Compound  Space group  Case  Theory  Result
PdAg4Au5  P4/mmm  -  r2SCAN  shear elastic modulus 26.9 GPa; E 75.8 GPa; Poisson ratio 0.41; calculated density 14.8 g cm⁻³; incompressibility K 134 GPa; elastic anisotropy index Aᵁ 1.4
ordered AuIn0.5Al1.5  P-4m2, tetragonal  -  r2SCAN  energy width ΔE of the hyperbolic window 0.00 eV; interband ε_2 averaged over 800–2500 nm 11
Mg4Ag2In3  P-1, triclinic  -  r2SCAN  energy width ΔE of the hyperbolic window 0.00 eV; interband ε_2 averaged over 800–2500 nm 55
Ba4MgIr3O12  R-3m, rhombohedral  -  r2SCAN  net magnetization 0.00 Bohr magnetons per atom
Ba7HfN6  Pbcn, orthorhombic  -  r2SCAN  E_above_hull 33 meV atom⁻¹; cohesive energy per atom 4.39 eV/atom; calculated density 6.25 g cm⁻³; formation energy with SOC -0.870 eV/atom
CePuCl6  P-6, hexagonal  -  r2SCAN+U  saturation magnetic polarisation J_s 0.34 T
Sm2Pd2Cd  P4/mbm, tetragonal  -  r2SCAN  shear elastic modulus 29.7 GPa; E 79.6 GPa; Poisson ratio 0.34; calculated density 9.12 g cm⁻³; incompressibility K 84.0 GPa; elastic anisotropy index Aᵁ 0.32
WAl5  P6322, hexagonal  -  r2SCAN  color coordinate L* 80; color coordinate a* -2; yellowness (b*) 0.00; C*_ab 2
VFeRuZn  F-43m, cubic  -  r2SCAN  N(E_F) 0.80 per eV per atom
K2CoF5  Pmmm, orthorhombic  -  r2SCAN+U  conduction-band density-of-states effective mass 32 m₀; effective density of states in the conduction band at 300 K 4.6e+21 cm^-3; separation between the lowest conduction band and the next one of the same spin 0.03 eV; valence band DOS mass 24 m₀; hole effective density of states (Nv) at 300 K 3e+21 cm^-3; valence-band separation E_v1 − E_v2 within the VBM spin channel 0.21 eV
MoMn2  P63/mmc, hexagonal  -  r2SCAN  calculated E_gap 0.00 eV
SrNiRhSn2  P4/nmm  119Sn Mössbauer spectrum  r2SCAN  average Mössbauer isomer shift (IS) referenced to CaSnO3 or SnO2 1.77 mm/s